Computed values

AlZn3Sr2Ge4 in P-4m2, No. 115 was studied in r2SCAN, where its Drude plasma frequency equals 4.86 eV, its square root of the mean-square Fermi velocity equals 10.2 ×10⁵ m/s, its ρλ equals 24.8 ×10⁻¹⁶ Ω m², its ω_p,min equals 0.83 eV, its maximum plasma energy ħω_p equals 5.93 eV and its resistivity–mean free path product along the best axis equals 16.9 ×10⁻¹⁶ Ω m².

RuMn5 in Cmmm, No. 65 was studied in r2SCAN, where its Drude plasma frequency equals 2.81 eV, its square root of the mean-square Fermi velocity equals 2.81 ×10⁵ m/s, its ρλ equals 18.9 ×10⁻¹⁶ Ω m², its ω_p,min equals 1.89 eV, its maximum plasma energy ħω_p equals 3.27 eV and its resistivity–mean free path product along the best axis equals 14.1 ×10⁻¹⁶ Ω m².

Ni3Te2 in Ibam, No. 72 was studied in r2SCAN, where its Drude plasma frequency equals 4.03 eV, its square root of the mean-square Fermi velocity equals 3.82 ×10⁵ m/s, its ρλ equals 12.5 ×10⁻¹⁶ Ω m², its ω_p,min equals 3.32 eV, its maximum plasma energy ħω_p equals 4.68 eV and its resistivity–mean free path product along the best axis equals 9.38 ×10⁻¹⁶ Ω m².

Within r2SCAN, InZnNbMg in Pmmm, No. 47 is found to have a Drude plasma frequency of 4.14 eV, a square root of the mean-square Fermi velocity of 6.23 ×10⁵ m/s, a ρλ of 20.4 ×10⁻¹⁶ Ω m², an ω_p,min of 4.00 eV, a maximum plasma energy ħω_p of 4.39 eV and a resistivity–mean free path product along the best axis of 19.0 ×10⁻¹⁶ Ω m².

Within r2SCAN, MnCo2AuN in P4/mmm is found to have a Drude plasma frequency of 3.79 eV, a square root of the mean-square Fermi velocity of 3.67 ×10⁵ m/s, a ρλ of 14.4 ×10⁻¹⁶ Ω m², an ω_p,min of 3.12 eV, a maximum plasma energy ħω_p of 4.86 eV and a resistivity–mean free path product along the best axis of 8.12 ×10⁻¹⁶ Ω m².

Within r2SCAN, Ga3RuNi2Sc3 in P-62m, No. 189 is found to have a Drude plasma frequency of 3.32 eV, a square root of the mean-square Fermi velocity of 3.44 ×10⁵ m/s, a ρλ of 16.8 ×10⁻¹⁶ Ω m², an ω_p,min of 2.54 eV, a maximum plasma energy ħω_p of 3.64 eV and a resistivity–mean free path product along the best axis of 14.7 ×10⁻¹⁶ Ω m².

Sn2Al3AgY3 in P-62m, No. 189 was studied in r2SCAN, where its Drude plasma frequency equals 3.48 eV, its square root of the mean-square Fermi velocity equals 5.35 ×10⁵ m/s, its ρλ equals 22.4 ×10⁻¹⁶ Ω m², its ω_p,min equals 2.92 eV, its maximum plasma energy ħω_p equals 3.72 eV and its resistivity–mean free path product along the best axis equals 19.7 ×10⁻¹⁶ Ω m².

Within r2SCAN, Ag6CaSr5 in Immm, No. 71 is found to have a Drude plasma frequency of 5.06 eV, a square root of the mean-square Fermi velocity of 6.02 ×10⁵ m/s, a ρλ of 12.5 ×10⁻¹⁶ Ω m², an ω_p,min of 4.92 eV, a maximum plasma energy ħω_p of 5.19 eV and a resistivity–mean free path product along the best axis of 11.9 ×10⁻¹⁶ Ω m².

ZnScY2 in Imm2, No. 44 was studied in r2SCAN, where its Drude plasma frequency equals 2.29 eV, its square root of the mean-square Fermi velocity equals 2.35 ×10⁵ m/s, its ρλ equals 24.7 ×10⁻¹⁶ Ω m², its ω_p,min equals 1.61 eV, its maximum plasma energy ħω_p equals 3.00 eV and its resistivity–mean free path product along the best axis equals 16.9 ×10⁻¹⁶ Ω m².

Within r2SCAN, Fe2Mg3Y2 in Cmmm, No. 65 is found to have a Drude plasma frequency of 3.23 eV, a square root of the mean-square Fermi velocity of 3.85 ×10⁵ m/s, a ρλ of 20.2 ×10⁻¹⁶ Ω m², an ω_p,min of 2.03 eV, a maximum plasma energy ħω_p of 3.84 eV and a resistivity–mean free path product along the best axis of 14.3 ×10⁻¹⁶ Ω m².

EuSr2TeO6 in P2_1/c, No. 14 was studied in r2SCAN, where its Drude plasma frequency equals 0.49 eV, its square root of the mean-square Fermi velocity equals 1.38 ×10⁵ m/s, its ρλ equals 457 ×10⁻¹⁶ Ω m², its ω_p,min equals 0.46 eV, its maximum plasma energy ħω_p equals 0.51 eV and its resistivity–mean free path product along the best axis equals 388 ×10⁻¹⁶ Ω m².

δ-Ni3Nb was studied in r2SCAN, where its Drude plasma frequency equals 3.45 eV, its square root of the mean-square Fermi velocity equals 2.93 ×10⁵ m/s, its ρλ equals 13.6 ×10⁻¹⁶ Ω m², its ω_p,min equals 2.72 eV, its maximum plasma energy ħω_p equals 3.84 eV and its resistivity–mean free path product along the best axis equals 10.5 ×10⁻¹⁶ Ω m².